Computed values

monolayer ZrS<sub>3</sub> supported on Zn(10-10) by r²SCAN+rVV10 with HSE06 band edges (remark: this method failed a lab check: a barrier's change between two contacts, against spectra) → Φ<sub>Bn</sub> 0.119 eV, Φ<sub>Bp</sub> 1.905 eV
V/ZnSe(001) by DFT (r2SCAN) → energy per unit interface area 0.52 J m-2